| Crystal | Space group | System | Method | Result |
|---|---|---|---|---|
| Zr₄C₃P | P6₃/mmc, hexagonal | Ti atom occupying a Zr lattice site (6-fold site), 1 in 24 | DFT (PBEsol) | density of states within about 0.4 eV of the Fermi level 0.241 states/eV per atom |
| YZrAs | I4/mmm, tetragonal | - | HSE06 hybrid DFT | density of states within about 0.4 eV of the Fermi level 0.714 states/eV per atom |
| Sc4CSe3 | Cmmm | Y substituting for Sc (12-fold site), 1 in 16 | DFT (PBEsol) | density of states within about 0.4 eV of the Fermi level 0.353 states/eV per atom |
| Cr₄FeIr₄ | Imm2, orthorhombic | - | mBEEF | density of states within about 0.4 eV of the Fermi level 1.177 states/eV per atom |
| Ir₁₂Cu₁₂Al₂₃Ga | Cmm2, orthorhombic | - | HISS | density of states within about 0.4 eV of the Fermi level 0.058 states/eV per atom |
| CuAl2-type Ta₂Ni | I4/mcm, tetragonal | - | WC | density of states within about 0.4 eV of the Fermi level 0.932 states/eV per atom |
| Ni₃Cu₃S₈ | R-3m, rhombohedral | neutral Ni vacancy, 28-atom cell | r2SCAN+rVV10 | density of states within about 0.4 eV of the Fermi level 0.637 states/eV per atom |
| TiCo₄Ge₆ | I-42m, tetragonal | - | r2SCAN meta-GGA | density of states within about 0.4 eV of the Fermi level 0.528 states/eV per atom |
| Pd₃CuAgSb | Pm, monoclinic | - | HISS | density of states within about 0.4 eV of the Fermi level 0.262 states/eV per atom |
| HfWN | P3m1 | - | vdW-DF3-opt1 | density of states within about 0.4 eV of the Fermi level 0.370 states/eV per atom |
| Ca₂Pt₄ZnSi₃ | P-4m2, tetragonal | - | SOGGA | density of states within about 0.4 eV of the Fermi level 0.518 states/eV per atom |
| HfZrSe₂Te₂ | P3m1, trigonal | neutral Te antisite on the Se site (site 2 of 4), 48-atom cell | r2SCAN-L | density of states within about 0.4 eV of the Fermi level 0.215 states/eV per atom |
| Hf₂Zr₂TaS₁₀ | P-3m1, trigonal | neutral S vacancy (site 1 of 5), 45-atom cell | r2SCAN+D3(BJ) | density of states within about 0.4 eV of the Fermi level 0.324 states/eV per atom |
| Ti3AgCu4 | Pmm2 | - | DFT-LDA | density of states within about 0.4 eV of the Fermi level 0.833 states/eV per atom |
| YSi₂ | P6/mmm, hexagonal | Pt atom occupying a Si lattice site, 1 in 16 | optB88-vdW | density of states within about 0.4 eV of the Fermi level 0.425 states/eV per atom |
| Mn2Rh3Sb | P-3m1 | - | DFT-LDA | density of states within about 0.4 eV of the Fermi level 0.732 states/eV per atom; spin polarisation near the Fermi level -20.19 %; largest spin moment on one atom 3.630 μB |